DFT results

r2SCAN run on Ga2AlP2As (P3m1), Si substituting for As, 1 in 4 finished: substitution energy = 1.83 eV
MACE-MPA-0 (machine-learned potential) run on ordered Sn0.25Si0.75 (R3m), P incorporated on the Si sublattice (next to 3 Si and 1 Sn), in-plane biaxial strain of +3%, (0001) orientation (pseudocubic {111}), 1-in-21 substitution finished: substitution energy = 0.07 eV
r2SCAN run on ordered Pt2Ge0.5Si0.5 (Cmmm), In incorporated on the Ge sublattice, 1-in-4 replacement finished: substitution energy = 0.69 eV
MACE-MPA-0 (machine-learned potential) run on ordered GaAs0.5Sb0.5 (P3m1), Cd incorporated on the Ga sublattice (next to 3 As and 1 Sb), 1-in-18 replacement finished: substitution energy = 0.17 eV
PET-OMat-S (machine-learned potential) run on PbMgSe2 (R-3m), Sb incorporated on the Mg sublattice, 1-in-7 replacement finished: substitution energy = 2.44 eV
revPBE run on ordered In0.5Ga0.5N (R3m), Ge incorporated on the Ga sublattice, 1-in-7 replacement (remark: doubtful: it includes the strain energy of another functional's geometry) finished: substitution energy = 0.94 eV
PBEsol run on C (Fd-3m), Al substituting for C, 1 in 32 finished: substitution energy = 7.01 eV
SevenNet-l3i5+D3(BJ) (machine-learned potential) run on Ba2ZrSnO6 (P4/mmm), Sb incorporated on the Sn sublattice, 1-in-4 replacement finished: substitution energy = 0.81 eV
SevenNet-l3i5 (machine-learned potential) run on 2H-SiC (P63mc), As incorporated on the C sublattice, 1-in-24 replacement finished: substitution energy = 2.42 eV
optB88-vdW run on ScGa2AlO6 (R3), Si incorporated on the Ga sublattice (site 2 of 2), 1-in-8 replacement (remark: doubtful: it includes the strain energy of another functional's geometry) finished: substitution energy = 0.26 eV
r2SCAN+D3(BJ) run on HfNbSnS6 (P3m1), Ti incorporated on the Hf sublattice, 1-in-4 replacement finished: substitution energy = 0.94 eV
r2SCAN+rVV10 run on ordered Hf0.5Zr0.5O2 (Pmmn), Ta incorporated on the Zr sublattice, 1-in-8 replacement (remark: doubtful: it includes the strain energy of another functional's geometry) finished: substitution energy = 3.51 eV
vdW-DF2 run on AgCd2CCl (Pm), Hg incorporated on the Ag sublattice, 1-in-6 replacement (remark: doubtful: it includes the strain energy of another functional's geometry) finished: substitution energy = 0.21 eV
PBE run on KMo3S3 (P63/m), W substituting for Mo, 1 in 12 (remark: doubtful: it includes the strain energy of another functional's geometry) finished: substitution energy = 0.40 eV
PET-OMAD-S (machine-learned potential) run on LaAgZnAs2 (P3m1), Au incorporated on the Ag sublattice, 1-in-6 replacement finished: substitution energy = -0.04 eV
WC run on AlB2-type YB2 (P6/mmm), Sc incorporated on the Y sublattice, 1-in-8 replacement (remark: doubtful: it includes the strain energy of another functional's geometry) finished: substitution energy = -0.46 eV